PBEsol run on otherwise H-covered Si(110), band of the Si-H stretch of SiH bonded to three Si (one mode per cell) at the reacting site before the step SiH2Cl2(g) → SiHCl2* + H* (at two bonded surface atoms (bare Ge and bare Ge)), 1.3 nm² cell (remark: not checked against measurements) finished: integrated IR absorption intensity per cell, polarised along the surface normal = 9.7 km/mol
PBEsol run on α-cristobalite SiO2(101) with a single-silanol density of 4.9 nm⁻², band of the bend of OH bonded to Si (mixed with the Si-O stretch of OH bonded to Si; motion of the slab's own bonds; the highest in wavenumber of 3 such; one mode per cell) at the reacting site after the step Hf-O-H* + ZrCl4 → Hf-O-ZrCl3* + HCl (earlier: HfCl4 binds at O-H and loses Cl as HCl, then H2O replaces the grafted group's Cl with OH, releasing HCl (three times)), 1.6 nm² cell (remark: not checked against measurements; the product may have lower forms) finished: integrated IR absorption intensity per cell, polarised along the surface normal = 0.1 km/mol